B for Si in plane 3 (site 2, with 2 Ge and 2 Si as neighbours) at a contact of amorphous Ti0.33(Si,Ge)0.67 on Si0.5Ge0.5, sample 1; r2SCAN; dopant-induced volume change: -12.5 Å^3; residual energy E_res after removing the dopant: -0.00014 eV; magnitude of the irreversible volume change left after dopant removal: 0.18 Å^3